Q: What does LDA on r2SCAN+rVV10 geometries give for an unsupported (010) thin film of β-phase (C2/m) Ga2O3 with a thickness of 10 cation layers (H2O adsorbed on both surfaces at 7 per 69 Å² each, indexed to lattice parameters 12.2, 3.0 and 5.8 Å) (remark: not checked against measurements)?
A: The energy relative to the bulk β (C2/m) phase and free H2O at 0 K is -215.7 meV per cation.